crystal	space group	system	functional	remark	result
Sr3CaBr8	No. 139	uniaxial strain ∥ [001]: +1.5%	evGW0@PBEsol	-	theoretical lowest direct bandgap 6.052 eV
Ga3Al2P2Sb3	No. 160	-	HISS	without LO-TO splitting	top zone-centre optical mode 406 cm-1
Al3P2As	P3m1	-	HSE06	-	theoretical electronic band gap 2.04 eV
ScBrI2	C2/m	-	LDA+SOC	doubtful	conduction-band effective mass 0.86 m_0
Cu4Zn2Si2Se5S3	No. 1	-	HSE06	-	theoretical electronic band gap 2.10 eV
Ca3La3Rh3Pd2Pt	No. 5	-	r2SCAN	-	D_calc 7.421 g/cm^3; mean NN distance 2.865 Å; cell parameter a 9.272 Å; b-axis lattice constant 11.23 Å; lattice constant c 5.772 Å; angle between the a and c axes of the conventional cell 111.0 deg
Ge3C	No. 164	-	LDA	-	elastic-constant Debye temperature TD 416.9 K
Ca3CdO4	No. 47	-1.5% biaxial strain parallel to (001)	PBEsol	without LO-TO splitting	top zone-centre optical mode 458 cm-1
RhSn2	No. 225	-2% biaxial strain parallel to (001)	HISS	without LO-TO splitting	top zone-centre optical mode 181 cm-1
Cu3AsSe4	No. 215	-	LDA	-	cell volume per atom 20.7 A^3/atom
InAl3P2Sb2	No. 160	-	HSE06	-	enthalpy of formation -0.37 eV/atom
Sn4PbTe5	No. 79	-	HSE06	without LO-TO splitting	top zone-centre optical mode 105 cm-1